Simulation summary

rev-vdW-DF2 gives an ordered monolayer of the thiol C10H5F17S (R-SH → RS* + ½ H2, R = 1H,1H,2H,2H-perfluorodecyl) on pristine Nb(110) (remark: not checked against measurements; a small difference, which magnifies errors) a ΔE_rxn per additional molecule for a coverage change from 2.61 to 3.26 nm⁻² (exothermic if negative) of -3.2 eV and a ΔE_rxn per additional molecule for a coverage change from 3.26 to 3.72 nm⁻² (exothermic if negative) of -3.0 eV.
r2SCAN+rVV10//rev-vdW-DF2 gives CO adspecies on the Al termination of Ni2Al3(10-11) (remark: the same calculation in rev-vdW-DF2 missed its lab check on binding energies) a ΔG of adsorption at 200 °C and a pressure of 10 Pa, harmonic adsorbate model of -0.41 eV, a ΔG of adsorption at 300 °C and a pressure of 10 Pa, harmonic adsorbate model of -0.16 eV and a ΔG of adsorption at 400 °C and a pressure of 10 Pa, harmonic adsorbate model of 0.09 eV.
r2SCAN gives an O atom (bonded to 3 Ga; 3.00 Å from the defect) at an O vacancy (charge 0; the missing O was bonded to 2 Ga and 1 Zn; nearest metals Ga at 1.4 Å, Ga at 1.7 Å, Zn at 2.3 Å, Ga at 3.1 Å and Ga at 3.1 Å) in non-crystalline Ga-Zn oxide of metal composition Ga:Zn = 2:1 (remark: not checked against measurements; a learned potential made the glass; with the core hole its sign may differ) an initial-state chemical shift of the O 1s binding energy from its mean in the defect-free film of 0.45 eV and a ΔE_B(O 1s, initial state) with respect to the same site in the defect-free cell of -0.24 eV.
HSE06 on r2SCAN geometries predicts that an O atom (bonded to 1 In, 1 Ga and 2 Zn; 3.55 Å from the defect) at an O vacancy (charge 0; the missing O was bonded to 1 In and 3 Zn; nearest metals In at 1.4 Å, Zn at 1.9 Å, Zn at 2.0 Å, Zn at 2.2 Å and Zn at 3.2 Å) in amorphous In-Ga-Zn oxide (In:Ga:Zn = 2:1:3) (remark: such values missed their lab check; a learned potential made the glass) has a NQCC C_Q for ¹⁷O of 4.73 MHz.
rev-vdW-DF2//r2SCAN+rVV10 gives the reaction O-H* + Mg(EtCp)2 → O-Mg(EtCp)* + EtCpH (first ligand exchange) on hydroxylated α-cristobalite SiO2(101) (single silanols, 4.9 OH/nm²) (cell area 1.63 nm²) (remark: r2SCAN+rVV10 missed its lab check on barriers; the path ends above the lowest product, and the step's own rise may be far lower) an effective barrier with desorption included (largest climb from any state to a later one along the reaction path) of 1.05 eV.
LAK on r2SCAN geometries gives an O atom (bonded to 1 In and 3 Zn; 3.47 Å from the defect) at interstitial H (charge -1; as H on metal; nearest metals Zn at 1.6 Å, In at 2.2 Å, Zn at 2.4 Å, Zn at 3.1 Å and In at 3.3 Å) in amorphous In-Zn oxide (In:Zn = 1:2) (remark: such values missed their lab check; a learned potential made the glass; usually not the lowest form at this charge) a NQCC C_Q for ¹⁷O of 2.22 MHz.
HSE06 on r2SCAN geometries predicts that Sn-doped GaAs (F-43m, 6.25% of As sites substituted, 1.4×10²¹ cm⁻³) (neutral dopants on a regular lattice, r2SCAN cell of the dopant-free crystal, SOC off) (remark: this method missed its lab check) has an upward shift of the absorption onset energy of 0.385 eV.
r2SCAN molecular dynamics predicts that the recoil ejection of NH3 from the surface of reconstructed amorphous Si3N4 with NH2 and NH, plus 5.2 HF per nm² (centre-of-mass kick of 0.5899 eV on NH3 away from the surface along its normal, not covalently bonded, N lying 2.21 Å below the highest atom, 1.16 nm² cell, 0 K, single run) (remark: may be off, as the trajectory didn't conserve energy well; a learned potential made the glass) has a backward pull on the NH3 unit 181.3 fs into the trajectory of 0.04 eV/Å and a backward pull on the NH3 unit 214.3 fs into the trajectory of 0.00 eV/Å.
HSE06 ΔSCF on r2SCAN geometries gives a Zn atom (neighbours O at 1.94, 2.00 and 2.13 Å; H at 1.54 Å; nearest metal Zn at 2.83 Å; 1.54 Å from the defect) at an O vacancy with one H 3.9 Å away (charge -1; as H on metal; the missing O was bonded to 2 Ga and 1 Zn; the metals nearest to the vacant site are Ga at 1.3 Å, Ga at 2.1 Å, In at 2.1 Å, Ga at 3.3 Å and Ga at 3.4 Å) in amorphous In-Ga-Zn oxide (In:Ga:Zn = 1:2:1) (remark: not checked against measurements; a learned potential made the glass; metals trap two of the electrons, and in HSE06 such forms are almost never as stable as charge +1; without the cell's charged background, about 0.2 eV higher per unit of positive charge) a ΔBE(Zn 2p) relative to the Zn mean in the defect-free film of 0.24 eV.
HSE06 on r2SCAN+rVV10 geometries predicts that Ag-substituted polar orthorhombic HfO2 with Ag on 6.25% of cation sites and 4.69% of the O sites vacant to compensate it (fully relaxed, one Hf30Ag2O61 SQS, uniform shift-across (SA) switching path through Pbcm, O passing through the cation planes) has a calculated energy band gap (at the transition state) of 3.7 eV.
HSE06 predicts that silver in an interstitial position in cubic STO has a nearest-neighbour Ag–O distance, charge state +3 of 1.96 Å, a nearest-neighbour Ag–O distance, charge state +2 of 2.08 Å and a nearest-neighbour Ag–O distance, charge state +1 of 2.18 Å.
rev-vdW-DF2//r2SCAN+rVV10 gives adsorption structure of SiH3Cl on bare, non-hydroxylated m-HfO2(-111) (non-dissociative adsorption, θ = 0.76 nm⁻²) (remark: not checked against measurements; partly dissociated, with a bond stretched by over 18%; at best metastable, as a reacted form is lower in r2SCAN+rVV10) an adsorption energy (negative if bound) of -1.33 eV.
r2SCAN predicts that an In atom (bonded to 6 O; 4.00 Å from the defect) at an O vacancy holding one H (charge -1; as H on metal; the missing O was bonded to 1 In and 2 Zn; nearest metals Zn at 1.7 Å, Zn at 1.9 Å, In at 2.1 Å, Zn at 3.3 Å and Zn at 3.5 Å) in non-crystalline In-Zn oxide of metal composition In:Zn = 1:1 (remark: such values missed their lab check, which had only other elements; a learned potential made the glass; it may ionize in a larger cell; metals trap two of the electrons, and in HSE06 such forms are almost never as stable as charge +1; the sign means little, as η is near 1) has a quadrupole coupling constant C_Q of ¹¹⁵In of -157 MHz and an electric-field-gradient (EFG) asymmetry η of 0.95.
RPBE//rev-vdW-DF2 predicts that the reaction Ir(C2H4)2(acac)* → Ir(C2H4)(acac)* + C2H4* on Ir(211) precovered with 2.2 Si per nm² (1.82 nm² cell, acac: acetylacetonate) (remark: only an estimate, as no saddle converged) has an E_TS − E(gas-phase reactant) of -0.19 eV.
RPBE//r2SCAN+rVV10 predicts that initially bare Ag(111), after adsorbing 1.2 S per nm² (0.86 nm² cell) (remark: r2SCAN+rVV10 missed its lab check on level shifts) has a Φ of 4.72 eV and a Φ(modified) − Φ(unmodified) of 0.46 eV.
PW6B95-D3(BJ)//ωB97X-D3(BJ) predicts that the reactant complex of the gas-phase abstraction Ru(chd)(CO)3 + O → Ru(cyclo[CH2CHCHCHCHCH])(CO)3 + OH (triplet; chd: 1,3-cyclohexadiene) (remark: not checked against measurements) has a ΔH_298 with respect to the isolated reactants of -114.9 kJ mol⁻¹.
PBEsol predicts that amorphous Co65Mo35 (a-Co65Mo35) (liquid-quenched, initial magnetic moments all aligned) (remark: a learned potential made the glass) has a mass per unit volume of 9.98 g cm⁻³.
harmonic transition-state theory on RPBE//rev-vdW-DF2 gives the surface step Si3H8* → SiH3SiHSiH3* + H* on the Ni termination of δ-Ni2Si(100) (cell axes b < a < c) covered beforehand with 5.7 CO per nm² (supercell area of 1.05 nm²) (remark: the layer rearranges into a higher form than its reference, and a lower one may exist; it may split as it lands) a log10 of the forward rate constant in s⁻¹ at 200 °C of 5.9, a log10 of the forward rate constant in s⁻¹ at 300 °C of 7.1 and a log10 of the forward rate constant in s⁻¹ at 400 °C of 8.0.
LAK on r2SCAN geometries gives a Zn atom (bonded to 4 O; 2.93 Å from the defect) at an O vacancy with one H 4.6 Å away (charge +1; as H on metal; the missing O was bonded to 1 In and 3 Zn; the metals nearest to the vacant site are Zn at 1.9 Å, Zn at 2.3 Å, In at 2.6 Å, Zn at 2.9 Å and Ga at 3.2 Å) in amorphous InGaZnO4 (cooled at 270 K/ps) (remark: such values missed their lab check; a learned potential made the glass; includes a lasting rearrangement of the glass; the sign means little, as η is near 1) a nuclear quadrupole coupling constant C_Q of ⁶⁷Zn of 24.4 MHz.
rev-vdW-DF2 predicts that the Si-terminated HfSi(210) slab with HfBr2 adsorbed (bulk axes b < c < a) has a shortest adsorbate-to-substrate Hf–Si bond distance of 2.55 Å, a shortest bond from adsorbate Hf to surface Hf of 3.06 Å, a shortest adsorbate-to-substrate Br–Hf bond distance of 2.84 Å and a longest intra-adsorbate Hf-Br bond length of 2.59 Å.
PBE0-D3(BJ)/SMD//B3LYP-D4 predicts that the Si–N bond-breaking reaction of Si(NHSiH3)2(NH2)-NH2 (a cluster representing silicon nitride) with HF and HCl in water (3 additional explicit water molecules, 1 M preassociated etchant, associative pathway) (remark: this method missed its lab check) has a Gibbs free energy of the reactant complex relative to the separated reactants at 25 °C of -34.6 kJ mol⁻¹, a Gibbs free energy of the first transition state (Si-F bond formation) relative to the separated reactants at 25 °C of -11.9 kJ mol⁻¹, a G(adduct intermediate) − G(separated reactants) at 25 °C of -108.3 kJ mol⁻¹, a Gibbs energy of the Si–N cleavage transition state (TS2) at 25 °C measured from the reactants at infinite separation of -51.6 kJ mol⁻¹ and a free energy of the product complex with respect to the isolated reactants at 25 °C of -142.3 kJ mol⁻¹.
DD-r2SCAN predicts that a zinc vacancy defect in zinc-blende ZnSe (charge-state-specific ground-state geometry) (remark: not checked against measurements) has a V_rel (q = -1, E_F = VBM) of -10.3 Å^3, a trace of the relaxation volume tensor for q = -1, E_F at the CBM of -21.5 Å^3, a slope of defect formation energy vs. (001) biaxial tensile strain, charge state -1, Fermi level at VBM of 36 meV/%, a dE_f/dε for uniaxial stress ∥ [110] (ε > 0 in tension, q = -1, E_F = E_VBM, min. over orientations) of 4 meV/% and a maximum strain derivative of the defect formation energy over orientations, uniaxial tension along [110], charge state -1, Fermi level at the VBM of 32 meV/%.
RPBE on rescaled rev-vdW-DF2 geometries gives the TiSi(210) slab with one H atom substituted at the Si site 0.7 Å below its Si/Ti-terminated surface (axes b < c < a, H sits at the side of the vacancy, whose formation is included) (remark: the same calculation in rev-vdW-DF2 missed its lab check on pure metals) a replacement energy of Si by H, with ½ H2(g) as the H source and solid Si as the Si reservoir of 2.17 eV and a seg. energy (ref. like site at depth 5.0 Å, negative favors this site) of 0.30 eV.
r2SCAN with HSE06 band edges predicts that C on Sn's site in Zn2SnO4 (P4122) (remark: a further charge may be stable) has a single stable charge state of the dopant of 0.00 e.
LAK on r2SCAN geometries gives an In atom (bonded to 5 O at 2.10 to 2.17 Å) in non-crystalline In-Ga oxide of metal composition In:Ga = 2:1 (quenched structure 7, no defects) (remark: such values missed their lab check, which had only other elements; a learned potential made the glass) a quadrupole coupling constant C_Q of ¹¹⁵In of 219 MHz.
PBEsol on rescaled r2SCAN geometries predicts that an unsupported 0.57-nm-thick nanosheet with (001) faces, made of TaP (tantalum phosphide) (I4_1md, tetragonal) (non-symmetric slab, 4 layers of atoms, tantalum-terminated upper face decorated with ordered oxygen adatoms (9 nm⁻²), at 300 K, current parallel to the more resistive <100> axis in the film plane) (remark: not checked against measurements) has a ballistic Landauer conductance per unit width at μ − E_F = -0.2 eV of 3.11 G₀/nm, a ballistic Landauer conductance per unit width at μ − E_F = -0.1 eV of 2.94 G₀/nm, a ballistic Landauer conductance per unit width at μ − E_F = +0.1 eV of 3.14 G₀/nm and a ballistic Landauer conductance per unit width at μ − E_F = +0.2 eV of 3.27 G₀/nm.
r2SCAN gives a Ga atom (bonded to 4 O; 3.46 Å from the defect) at an O vacancy (charge 0; the missing O was bonded to 1 Ga and 3 Zn; nearest metals Zn at 1.4 Å, Zn at 1.8 Å, Zn at 2.1 Å, Ga at 2.2 Å and Ga at 3.5 Å) in non-crystalline Ga-Zn oxide of metal composition Ga:Zn = 1:1 (remark: such values missed their lab check; a learned potential made the glass) a C_Q (e²qQ/h) of ⁷¹Ga of 16.0 MHz and an electric-field-gradient (EFG) asymmetry η of 0.43.
HSE06 on r2SCAN geometries predicts that interstitial Ir in densified vitreous SiO2 (charge state +1, E_F at midgap, averaged over the lowest-energy site of each cell) (remark: not checked against measurements; the glass is a bond-switching model) has a formation energy with μ_Ir set to the energy of an isolated Ir atom of -1.11 eV.
r2SCAN+rVV10 gives the ligand transfer O* + PF5 → O-PF4* + F*, which hands F to a top Mg atom (originally bonded to 5 O) on clean MgO(100) (1.41 nm² supercell) (remark: the saddle covers only part of the step; the saddle may be that of another motion) a Bader atomic charge of the reacting magnesium atom in the transition-state structure of 1.76 e, a Bader atomic charge of the reacting oxygen atom in the transition-state structure of -1.67 e, a Bader atomic charge of the reacting phosphorus atom in the transition-state structure of 3.97 e and a Bader atomic charge of the reacting fluorine atom in the transition-state structure of -0.91 e.
harmonic transition-state theory on r2SCAN+rVV10//rev-vdW-DF2 predicts that Co(CH2CCH2)(CO)* → Co(CO)* + CH2CCH2* on Co(0001) (remark: the same calculation in rev-vdW-DF2 missed its lab check on barriers; a ligand is bound by another atom than usual; the program warned about an electronic state; the saddle has no imaginary mode on a rigid slab; its magnetic state may differ from rev-vdW-DF2's) has a lg(k_rev/s⁻¹) at 300 °C, site-normalised, unit coverages of 13.1.
rev-vdW-DF2 on r2SCAN+rVV10 geometries predicts that the reaction Ti-O + CH3OH → Ti-OCH3 + H-O of one molecule with one Ti-O bond in TiO2 (amorphous) (one bond selected for low E_product, r = 1.93 Å, θ(Ti–O–Ti) = 155°, nearest neighbors of attacked Ti: 5 O, of leaving O: 2 Ti) (remark: not checked against measurements; a learned potential made the glass; other bonds change too; the search is unsure in glasses with a metal; includes a lasting rearrangement of the glass) has a relative energy ΔE of the reactant complex (free gas + empty glass = 0) of -0.07 eV.
HSE06 ΔSCF on r2SCAN+rVV10 geometries predicts that a Ti atom (in C6H18N3Ti; bonded to 3 N, and to 2 O of the surface) of the adsorbed product of the step O-H* + Ti(NMe2)4 → O-Ti(NMe2)3* + HNMe2 on monoclinic ZrO2(-111) hydroxylated to 4.5 bridged OH groups/nm² (surface concentration Γ = 0.75 nm⁻²) (remark: not checked against measurements; the product may have lower forms; less sure for a transition metal in a compound) has a core-level Ti 2p3/2 binding-energy shift (relative to Ti bonded to 4 N in gaseous Ti(NMe2)4) of 0.24 eV.